Ni₂₇TiSi₂₆ (Pm3̄m), (1 1 1)-oriented surface, spin-restricted by r2SCAN meta-GGA (remark: perhaps lowered by a distortion) -> surface formation energy 0.8 J/m²
Bi₂Ag₂La (P4/nmm), (1 0 1)-oriented surface by r²SCAN+rVV10 -> surface formation energy 0.5 J/m²
AgSbSe (Pnma) by r2SCAN meta-GGA -> mass density 5.78 g cm⁻³, energy relative to competing phases 29 meV atom⁻¹, atomization energy per atom 2.78 eV/atom
CrPSe₄ (C2/m) by r²SCAN+rVV10 -> largest atomic magnetic moment 2.87 Bohr magnetons, net magnetization 0.00 T, magnetic energy difference ΔE = E_other − EFM (lowest-energy other order) -2 meV per magnetic atom
ZnCd₅O₆ (C2/m) by r2SCAN meta-GGA -> mass density 8.02 g cm⁻³, energy relative to competing phases 43 meV atom⁻¹, atomization energy per atom 3.27 eV/atom
ZrMnNi (Amm2) by r2SCAN meta-GGA -> V/N 15 Å³ per atom
Zr₆Bi₇PrO₂₄ (P1) by r2SCAN meta-GGA -> shear modulus of elasticity 51 GPa, Young modulus 125 GPa
HoMgIn (P-62m) by r2SCAN meta-GGA (remark: 4f moments left out) -> net magnetic moment μ 0.0 μ_B/atom
In2BiSb (P-4m2) by r²SCAN+rVV10 -> ΔEf -0.1 eV/atom
La₂Ba₂Se₅ (Cmce) by r²SCAN+rVV10 -> V/N 30 Å³ per atom
NbAgRb₂S₄ (Fddd) by r2SCAN meta-GGA -> calculated band gap 2.5 eV
Ca₂O₂F₂ (C2/m) by G₀W₀@r²SCAN -> quasi-particle gap from single-shot GW 7.53 eV
tau-boride Ni₂₁Hf₂B₆ by r2SCAN meta-GGA -> net magnetic moment μ 0.0 μ_B/atom
Zn₄SeS₃ (I4̄2m) by HSE06 hybrid DFT -> calculated smallest direct band-gap energy Eg,dir 3.00 eV, calculated E_gap with SO coupling 2.94 eV, mass density 4.38 g cm⁻³, energy relative to competing phases 6 meV atom⁻¹
CaIn2O4 (Fd-3m), (100) surface by r²SCAN+rVV10 -> electron affinity χ from a semilocal functional 3.21 eV, semilocal ionisation potential IP = E_vac − EV 5.83 eV
SnCdNa₂S₄ (I4̄) by HSE06 hybrid DFT -> calculated smallest direct band-gap energy Eg,dir 2.97 eV